Computed values

first transition state in the aqueous cleavage of the Si-Si bond of Si(SiH3)(OH)F-SiH3 (a cluster model of silicon) by OH⁻, 3 further explicit waters, etchant at 1 mol/L, associative path; at this point: Si-O forms and 2 H transfers; B3LYP-D4/C-PCM; r(Si–Si_leaving) 2.352 Å; absolute value of the imaginary frequency 816 cm⁻¹; forming Si–O bond distance 2.654 Å; angle of the bond being formed to the leaving-group bond 77 deg
the third transition state in the aqueous cleavage of the Si-Si bond of SiH2(OH)-SiH2OH (a cluster model of silicon) by water, 3 further explicit waters, in pure water, associative path; at this point: 3 H transfers; B3LYP-D4/C-PCM; r(Si–Si_leaving) 4.102 Å; absolute value of the imaginary frequency 645 cm⁻¹
second intermediate in the aqueous oxidation of the Si-Si bond of SiH2F-SiH3 (a cluster model of silicon) by HO2⁻, 3 further explicit waters, etchant at 1 mol/L, multistep oxidation; at this point: adduct; B3LYP-D4/C-PCM; r(Si–Si_leaving) 2.361 Å; d(Si–O) of the new bond 1.853 Å; angle between the newly formed bond and the leaving-group bond 94 deg
the first intermediate in the aqueous cleavage of the Si-Si bond of SiH2(OH)-Si(SiH3)3 (a cluster model of silicon) by HF2⁻, 3 further explicit waters, etchant at 1 mol/L, associative path; at this point: adduct; B3LYP-D4/C-PCM; r(Si–Si_leaving) 2.372 Å; d(Si–F) of the new bond 1.835 Å; angle between the newly formed bond and the leaving-group bond 89 deg
second transition state in the aqueous cleavage of the Si-Si bond of Si(SiH3)(CH3)(OH)-SiH3 (a cluster model of silicon with carbon) by water, 3 further explicit waters, in pure water, direct path with no adduct; at this point: 2 H transfers; B3LYP-D4/C-PCM; r(Si–Si_leaving) 4.133 Å; absolute value of the imaginary frequency 784 cm⁻¹
the first transition state in the aqueous cleavage of the Si-Si bond of Si(OH)3-SiH3 (a cluster model of silicon) by OH⁻, 4 further explicit waters, etchant at 1 mol/L, associative path; at this point: Si-O forms; B3LYP-D4/C-PCM; r(Si–Si_leaving) 2.333 Å; absolute value of the imaginary frequency 146 cm⁻¹; forming Si–O bond distance 2.406 Å; angle of the bond being formed to the leaving-group bond 77 deg
third intermediate in the aqueous cleavage of the Si-Si bond of Si(OH)3-SiH3 (a cluster model of silicon) by water (helped by ethylenediamine), 3 further explicit waters, etchant at 1 mol/L, associative path; at this point: with the bond broken and a new group on the center; B3LYP-D4/C-PCM; r(Si–Si_leaving) 4.256 Å
second intermediate in the aqueous cleavage of the Si-Si bond of Si(OSiH3)2(SiH3)-SiH3 (a cluster model of silicon under its native oxide) by F⁻, 3 further explicit waters, etchant at 1 mol/L, associative path; at this point: with the bond broken and a new group on the center; B3LYP-D4/C-PCM; r(Si–Si_leaving) 4.072 Å; d(Si–F) of the new bond 1.627 Å; angle between the newly formed bond and the leaving-group bond 171 deg
first intermediate in the aqueous cleavage of the Si-Si bond of SiH(OH)-Si on an edge of a ten-atom cage cut from silicon and capped with H, as on a (100) face (a cluster model of silicon) by F⁻, 3 further explicit waters, etchant at 1 mol/L, associative path; at this point: adduct; B3LYP-D4/C-PCM; r(Si–Si_leaving) 2.481 Å; d(Si–F) of the new bond 1.810 Å; angle between the newly formed bond and the leaving-group bond 173 deg
first intermediate in the aqueous cleavage of the Si-Si bond of SiH2(OH)-Si(OH)3 (a cluster model of silicon) by HF2⁻, 3 further explicit waters, etchant at 1 mol/L, associative path; at this point: adduct; B3LYP-D4/C-PCM; r(Si–Si_leaving) 2.356 Å; d(Si–F) of the new bond 1.723 Å; angle between the newly formed bond and the leaving-group bond 100 deg
first transition state in the aqueous cleavage of the Si-Si bond of SiH2(OH)-SiH2OH (a cluster model of silicon) by OH⁻, 3 further explicit waters, etchant at 1 mol/L, associative path; at this point: Si-O forms and H transfer; B3LYP-D4/C-PCM; r(Si–Si_leaving) 2.349 Å; absolute value of the imaginary frequency 785 cm⁻¹; forming Si–O bond distance 2.533 Å; angle of the bond being formed to the leaving-group bond 77 deg
SiF3–SiH3 in aqueous solution, reactant, before attack at the bond written as a dash; B3LYP-D4/C-PCM; r(Si–Si_leaving) 2.333 Å
copper (Fm-3m, no. 225), pair of substitutional silicon atoms on the Cu sublattice, periodic simulation cell of 108 sites; r2SCAN; Si–Si distance in the lowest-energy configuration found 5.08 Å
third transition state in the aqueous cleavage of the Si-Si bond of Si(OH)3-SiH3 (a cluster model of silicon) by water, 3 further explicit waters, in pure water, associative path; at this point: 3 H transfers; B3LYP-D4/C-PCM; r(Si–Si_leaving) 4.087 Å; absolute value of the imaginary frequency 800 cm⁻¹
first transition state in the aqueous cleavage of the Si-Si bond of SiHF-Si on an edge of a ten-atom cage cut from silicon and capped with H, as on a (100) face (a cluster model of silicon) by HF, 3 further explicit waters, etchant at 1 mol/L, associative path; at this point: Si-F forms and H transfer; B3LYP-D4/C-PCM; r(Si–Si_leaving) 2.347 Å; absolute value of the imaginary frequency 134 cm⁻¹; forming Si–F bond distance 2.325 Å; angle of the bond being formed to the leaving-group bond 84 deg
second transition state in the aqueous cleavage of the Si-Si bond of Si(OH)3-SiH2BH3⁻ (a cluster model of boron-doped silicon) by F⁻, 3 further explicit waters, etchant at 1 mol/L, associative path; at this point: Si-Si breaks and H transfer; B3LYP-D4/C-PCM (remark: continuum solvation is poor at so high a charge); r(Si–Si_leaving) 3.230 Å; absolute value of the imaginary frequency 143 cm⁻¹